Relaxed structures from a DFT study of Ni3Si (Pm-3m); L12 structure, in tension along [111]

They can include metastable forms, forms that only their symmetry keeps from distorting, and reference structures, such as a clean host or a free molecule. Many lattices were held, and may come from another functional.

The crystal (Ni3Si), relaxed in r2SCAN with its tensile strain held at 1% and its other strains free:
{"group": "R-3m", "cell": {"a": 4.885, "c": 6.057}, "sites": [["Ni", "9e", 0, 0.5, 0], ["Si", "3a", 0, 0, 0]]}

The crystal (Ni3Si), relaxed in r2SCAN with its tensile strain held at 2.5% and its other strains free:
{"group": "R-3m", "cell": {"a": 4.869, "c": 6.147}, "sites": [["Ni", "9e", 0, 0.5, 0], ["Si", "3a", 0, 0, 0]]}

The crystal (Ni3Si), relaxed in r2SCAN with its tensile strain held at 5% and its other strains free:
{"group": "R-3m", "cell": {"a": 4.847, "c": 6.297}, "sites": [["Ni", "9e", 0, 0.5, 0], ["Si", "3a", 0, 0, 0]]}

The crystal (Ni3Si), relaxed in r2SCAN with its tensile strain held at 7.5% and its other strains free:
{"group": "R-3m", "cell": {"a": 4.826, "c": 6.447}, "sites": [["Ni", "9e", 0, 0.5, 0], ["Si", "3a", 0, 0, 0]]}

The crystal (Ni3Si), relaxed in r2SCAN with its tensile strain held at 10% and its other strains free:
{"group": "R-3m", "cell": {"a": 4.809, "c": 6.597}, "sites": [["Ni", "9e", 0, 0.5, 0], ["Si", "3a", 0, 0, 0]]}

The crystal (Ni3Si), relaxed in r2SCAN with its tensile strain held at 12.5% and its other strains free:
{"group": "R-3m", "cell": {"a": 4.793, "c": 6.747}, "sites": [["Ni", "9e", 0, 0.5, 0], ["Si", "3a", 0, 0, 0]]}

The crystal (Ni3Si), relaxed in r2SCAN with its tensile strain held at 15% and its other strains free:
{"group": "R-3m", "cell": {"a": 4.781, "c": 6.897}, "sites": [["Ni", "9e", 0, 0.5, 0], ["Si", "3a", 0, 0, 0]]}

The crystal (Ni3Si), relaxed in r2SCAN with its tensile strain held at 17.5% and its other strains free:
{"group": "R-3m", "cell": {"a": 4.766, "c": 7.047}, "sites": [["Ni", "9e", 0, 0.5, 0], ["Si", "3a", 0, 0, 0]]}

The crystal (Ni3Si), relaxed in r2SCAN with its tensile strain held at 22.5% and its other strains free:
{"group": "R-3m", "cell": {"a": 4.745, "c": 7.347}, "sites": [["Ni", "9e", 0, 0.5, 0], ["Si", "3a", 0, 0, 0]]}

The crystal (Ni3Si), relaxed in r2SCAN with its tensile strain held at 25% and its other strains free:
{"group": "R-3m", "cell": {"a": 4.736, "c": 7.497}, "sites": [["Ni", "9e", 0, 0.5, 0], ["Si", "3a", 0, 0, 0]]}

The crystal (Ni3Si), relaxed in r2SCAN with its tensile strain held at 27.5% and its other strains free:
{"group": "R-3m", "cell": {"a": 4.728, "c": 7.646}, "sites": [["Ni", "9e", 0, 0.5, 0], ["Si", "3a", 0, 0, 0]]}

The crystal (Ni3Si), relaxed in r2SCAN with its tensile strain held at 20% and its other strains free:
{"group": "R-3m", "cell": {"a": 4.756, "c": 7.197}, "sites": [["Ni", "9e", 0, 0.5, 0], ["Si", "3a", 0, 0, 0]]}

The crystal (Ni3Si), relaxed in PBEsol with its tensile strain held at 1% and its other strains free:
{"group": "R-3m", "cell": {"a": 4.887, "c": 6.059}, "sites": [["Ni", "9e", 0, 0.5, 0], ["Si", "3a", 0, 0, 0]]}

The crystal (Ni3Si), relaxed in PBEsol with its tensile strain held at 2.5% and its other strains free:
{"group": "R-3m", "cell": {"a": 4.87, "c": 6.149}, "sites": [["Ni", "9e", 0, 0.5, 0], ["Si", "3a", 0, 0, 0]]}

The crystal (Ni3Si), relaxed in PBEsol with its tensile strain held at 5% and its other strains free:
{"group": "R-3m", "cell": {"a": 4.846, "c": 6.299}, "sites": [["Ni", "9e", 0, 0.5, 0], ["Si", "3a", 0, 0, 0]]}

The crystal (Ni3Si), relaxed in PBEsol with its tensile strain held at 7.5% and its other strains free:
{"group": "R-3m", "cell": {"a": 4.826, "c": 6.449}, "sites": [["Ni", "9e", 0, 0.5, 0], ["Si", "3a", 0, 0, 0]]}

The crystal (Ni3Si), relaxed in PBEsol with its tensile strain held at 10% and its other strains free:
{"group": "R-3m", "cell": {"a": 4.808, "c": 6.599}, "sites": [["Ni", "9e", 0, 0.5, 0], ["Si", "3a", 0, 0, 0]]}

The crystal (Ni3Si), relaxed in PBEsol with its tensile strain held at 12.5% and its other strains free:
{"group": "R-3m", "cell": {"a": 4.794, "c": 6.749}, "sites": [["Ni", "9e", 0, 0.5, 0], ["Si", "3a", 0, 0, 0]]}

The crystal (Ni3Si), relaxed in PBEsol with its tensile strain held at 15% and its other strains free:
{"group": "R-3m", "cell": {"a": 4.777, "c": 6.898}, "sites": [["Ni", "9e", 0, 0.5, 0], ["Si", "3a", 0, 0, 0]]}

The crystal (Ni3Si), relaxed in PBEsol with its tensile strain held at 17.5% and its other strains free:
{"group": "R-3m", "cell": {"a": 4.765, "c": 7.048}, "sites": [["Ni", "9e", 0, 0.5, 0], ["Si", "3a", 0, 0, 0]]}

The crystal (Ni3Si), relaxed in PBEsol with its tensile strain held at 20% and its other strains free:
{"group": "R-3m", "cell": {"a": 4.754, "c": 7.198}, "sites": [["Ni", "9e", 0, 0.5, 0], ["Si", "3a", 0, 0, 0]]}

The crystal (Ni3Si), relaxed in PBEsol with its tensile strain held at 25% and its other strains free:
{"group": "R-3m", "cell": {"a": 4.735, "c": 7.498}, "sites": [["Ni", "9e", 0, 0.5, 0], ["Si", "3a", 0, 0, 0]]}

The crystal (Ni3Si), relaxed in PBEsol with its tensile strain held at 27.5% and its other strains free:
{"group": "R-3m", "cell": {"a": 4.727, "c": 7.648}, "sites": [["Ni", "9e", 0, 0.5, 0], ["Si", "3a", 0, 0, 0]]}

The crystal (Ni3Si), relaxed in PBEsol with its tensile strain held at 30% and its other strains free:
{"group": "R-3m", "cell": {"a": 4.719, "c": 7.798}, "sites": [["Ni", "9e", 0, 0.5, 0], ["Si", "3a", 0, 0, 0]]}

The crystal (Ni3Si), relaxed in PBEsol with its tensile strain held at 22.5% and its other strains free:
{"group": "R-3m", "cell": {"a": 4.744, "c": 7.348}, "sites": [["Ni", "9e", 0, 0.5, 0], ["Si", "3a", 0, 0, 0]]}

The crystal (Ni3Si), relaxed in RPBE with its tensile strain held at 1% and its other strains free:
{"group": "R-3m", "cell": {"a": 4.985, "c": 6.181}, "sites": [["Ni", "9e", 0, 0.5, 0], ["Si", "3a", 0, 0, 0]]}

The crystal (Ni3Si), relaxed in RPBE with its tensile strain held at 2.5% and its other strains free:
{"group": "R-3m", "cell": {"a": 4.968, "c": 6.273}, "sites": [["Ni", "9e", 0, 0.5, 0], ["Si", "3a", 0, 0, 0]]}

The crystal (Ni3Si), relaxed in RPBE with its tensile strain held at 5% and its other strains free:
{"group": "R-3m", "cell": {"a": 4.944, "c": 6.426}, "sites": [["Ni", "9e", 0, 0.5, 0], ["Si", "3a", 0, 0, 0]]}

The crystal (Ni3Si), relaxed in RPBE with its tensile strain held at 7.5% and its other strains free:
{"group": "R-3m", "cell": {"a": 4.923, "c": 6.579}, "sites": [["Ni", "9e", 0, 0.5, 0], ["Si", "3a", 0, 0, 0]]}

The crystal (Ni3Si), relaxed in RPBE with its tensile strain held at 10% and its other strains free:
{"group": "R-3m", "cell": {"a": 4.907, "c": 6.732}, "sites": [["Ni", "9e", 0, 0.5, 0], ["Si", "3a", 0, 0, 0]]}

The crystal (Ni3Si), relaxed in RPBE with its tensile strain held at 12.5% and its other strains free:
{"group": "R-3m", "cell": {"a": 4.89, "c": 6.885}, "sites": [["Ni", "9e", 0, 0.5, 0], ["Si", "3a", 0, 0, 0]]}

The crystal (Ni3Si), relaxed in RPBE with its tensile strain held at 15% and its other strains free:
{"group": "R-3m", "cell": {"a": 4.877, "c": 7.038}, "sites": [["Ni", "9e", 0, 0.5, 0], ["Si", "3a", 0, 0, 0]]}

The crystal (Ni3Si), relaxed in RPBE with its tensile strain held at 17.5% and its other strains free:
{"group": "R-3m", "cell": {"a": 4.862, "c": 7.191}, "sites": [["Ni", "9e", 0, 0.5, 0], ["Si", "3a", 0, 0, 0]]}

The crystal (Ni3Si), relaxed in RPBE with its tensile strain held at 20% and its other strains free:
{"group": "R-3m", "cell": {"a": 4.853, "c": 7.344}, "sites": [["Ni", "9e", 0, 0.5, 0], ["Si", "3a", 0, 0, 0]]}

The crystal (Ni3Si), relaxed in RPBE with its tensile strain held at 25% and its other strains free:
{"group": "R-3m", "cell": {"a": 4.833, "c": 7.65}, "sites": [["Ni", "9e", 0, 0.5, 0], ["Si", "3a", 0, 0, 0]]}

The crystal (Ni3Si), relaxed in RPBE with its tensile strain held at 27.5% and its other strains free:
{"group": "R-3m", "cell": {"a": 4.822, "c": 7.803}, "sites": [["Ni", "9e", 0, 0.5, 0], ["Si", "3a", 0, 0, 0]]}

The crystal (Ni3Si), relaxed in RPBE with its tensile strain held at 30% and its other strains free:
{"group": "R-3m", "cell": {"a": 4.817, "c": 7.956}, "sites": [["Ni", "9e", 0, 0.5, 0], ["Si", "3a", 0, 0, 0]]}

The crystal (Ni3Si), relaxed in RPBE with its tensile strain held at 22.5% and its other strains free:
{"group": "R-3m", "cell": {"a": 4.841, "c": 7.497}, "sites": [["Ni", "9e", 0, 0.5, 0], ["Si", "3a", 0, 0, 0]]}
